Calculated properties

Calculations on Ti in No. 194 (tensile axis ∥ [10-10], all other σij = 0) with r²SCAN (remark: in r2SCAN the structure is unstable, or nearly so, even before it's strained; run without spin, though a magnetic state lies lower at the highest stress) yield a smallest titanium–titanium separation at maximum stress between atoms that were neighbours at zero strain of 2.75 Å and a maximum Ti-Ti distance at maximum stress among pairs that are neighbors at zero strain of 3.37 Å.